DFT results

r2SCAN+rVV10 with HSE06 band edges predicts that Se_i in Ra2SrSe3 (space group P-3m1) (remark: further charges may be stable) has a zero-phonon line for electron capture in charge state +2 of 2.36 eV, an E_rel (e⁻ capture at q = +2) of 1.17 eV, an average phonon energy for electron capture in charge state +2 of 20 meV, a Huang–Rhys factor (lower bound) for electron capture in the +2 charge state of 57.3, a classical electron capture barrier ΔE_b (initial charge +2) of 0.30 eV and a photoluminescence peak energy for radiative recombination of a conduction-band electron with the defect in charge state +2 of 1.18 eV.

r2SCAN predicts that Sr2Cu(BO3)2 (space group P2_1/c) has an energy above the convex hull of 0.0 meV/atom, a cohesive energy of 5.98 eV per atom and a density ρ of 4.36 g cm⁻³.